First-principles data

formula & space group & system & theory & remark & relaxed ΔW$_{sep}$ per Pd atom (bulk-to-surface E$_{seg}$, negative if embrittling) [eV] & relative change in relaxed W$_{sep}$ vs. the pure crystal [%] \\
\hline
iron (Fe) & Im-3m, no. 229 & (110) cleavage through a layer of substitutional Pd on Fe sites, palladium sheet concentration 4.55/nm², equivalent to 1 in every 4 primitive planar cells, neutral supercell, split at an interlayer distance of 1.97 Å & r2SCAN on rescaled PBEsol geometries & the same calculation in PBEsol missed its lab check & -0.65 & -8.9 \\
copper (Cu) & Fm-3m, no. 225 & (111) cleavage through a layer of substitutional Pd on Cu sites, palladium sheet concentration 4.52/nm², equivalent to 1 in every 4 primitive planar cells, neutral supercell, split at an interlayer distance of 2.06 Å & PBEsol on rescaled r2SCAN geometries & the same calculation in r2SCAN missed its lab check & -0.09 & -2.1 \\